At the PET-OMAD-S (machine-learned potential) level, Al6N3PAs2 (P3m1) shows a lowest optical phonon at the zone centre (negative if imaginary) of 25.25 cm⁻¹.
At the MACE-MPA-0 (machine-learned potential) level, BeLi2GeSe4 (Ama2) (remark: doubtful: it relaxed to a cell whose proportions differ from the given one's by over 8%) shows a lowest optical phonon at the zone centre (negative if imaginary) of 43.33 cm⁻¹.
At the PET-OMat-S (machine-learned potential) level, CsAsCl6 (F-43m) shows a lowest optical phonon at the zone centre (negative if imaginary) of 33.27 cm⁻¹.
According to DFT-PBEsol, Ni3Ti (Pmmn) has a lowest optical phonon at the zone centre (negative if imaginary) of 135.9 cm⁻¹.
At the PET-OMat-S (machine-learned potential) level, HfCs2Cl4Br2 (C2/m) shows a lowest optical phonon at the zone centre (negative if imaginary) of 27.81 cm⁻¹.
According to DFT-r2SCAN, Ti3VCrN5 (R3m) (remark: doubtful) has a lowest optical phonon at the zone centre (negative if imaginary) of 131.0 cm⁻¹.
According to PET-OMat-S (machine-learned potential), Zn8SeTe7 (Pmm2) has a lowest optical phonon at the zone centre (negative if imaginary) of 36.11 cm⁻¹.
According to DFT-HSE06, CoZn2Nb (P4/mmm) has a lowest optical phonon at the zone centre (negative if imaginary) of 97.40 cm⁻¹.
At the DFT-PBEsol level, ordered Al0.5Ga0.5 (R-3m) (ε_biax = -0.5% in the (0001) plane) (remark: doubtful: the k-mesh, or the interpolation on it, may be too coarse) shows a lowest optical phonon at the zone centre (negative if imaginary) of 91.76 cm⁻¹.
According to PET-MAD-S 1.6 (machine-learned potential), LaCaSe2 (P4/mmm) has a lowest optical phonon at the zone centre (negative if imaginary) of 77.19 cm⁻¹.
According to PET-OMat-S (machine-learned potential), Cu3HfZr2 (P4/mmm) has a lowest optical phonon at the zone centre (negative if imaginary) of 69.62 cm⁻¹.
At the r²SCAN+D3(BJ) level, C3H5AuClN (P2_1/m) shows a lowest optical phonon at the zone centre (negative if imaginary) of 30.79 cm⁻¹.
According to SevenNet-l3i5 (machine-learned potential), IrCa6O (P-31m) has a lowest optical phonon at the zone centre (negative if imaginary) of 58.83 cm⁻¹.
At the SevenNet-l3i5 (machine-learned potential) level, Co4RhRu (C2/m) shows a lowest optical phonon at the zone centre (negative if imaginary) of -109.1 cm⁻¹.
At the ADP (force field) level, hcp Cu shows a lowest optical phonon at the zone centre (negative if imaginary) of 112.4 cm⁻¹.
According to DFT-PBEsol, Mg5Ru4In (P4/mmm) has a lowest optical phonon at the zone centre (negative if imaginary) of 66.25 cm⁻¹.